(101)-oriented alpha-cristobalite SiO₂ with 4.9 Q3 Si-OH surface sites per nm², band of the Si-O stretch of OH bonded to Hf and Si (one mode per cell) at the reacting site after the step Hf-O-H* + SiCl4 → Hf-O-SiCl3* + HCl (earlier: HfCl4 binds at O-H and loses Cl as HCl, then H2O replaces the grafted group's Cl with OH, releasing HCl (three times)), 1.6 nm² cell
functional: PBEsol
remark: such values missed their lab check in r2SCAN+rVV10; another conformer than in r2SCAN+rVV10; the product may have lower forms
harmonic normal-mode frequency: 815 cm⁻¹